Calculated properties

Calculations on In substituting for B at the B core of a 90° Shockley partial in BAs (F-43m) (Burgers vector 1/6⟨112⟩, line along ⟨110⟩, glide plane (111), core structure: glide set, with the double-period reconstruction, one defect per 13.5 Å of line) with r2SCAN meta-GGA yield a dNN(In) at the dislocation core, q = 0 of 2.45 angstrom, a q_Löwdin(In) at the dislocation core, defect charge q = 0 of 0.20 e, a separation between the most favourable binding site and the centre of the dislocation core in charge state 0 of 2.7 angstrom and a percentage excess in Voronoi volume, in the pristine core, at its preferred site in charge state 0 of 7.9 %.
Calculations on an extra In atom in amorphous Y2O3 (charge +3, mean over cells' lowest sites) with r2SCAN meta-GGA (remark: this method missed its lab check; a learned potential made the glass) yield a distance between In and the closest atom of 2.06 angstrom.